First-principles data

crystal, system, functional, remark, "ΔE_seg for the lowest-energy segregation site, bulk Ir interstitial reference (negative = attractive) [eV]"
hydrogen at the coincidence-lattice interface of iridium (111) with the (0001) face of β-phase Si3N4, "one solute atom per 1.60 nm², matched at 25:3 surface cells, rotated by 30°, Si3N4 strained by 3.2% and 3.2%", RPBE, "not checked against measurements; an idealized interface, with no sites tried inside the Si3N4", -1.92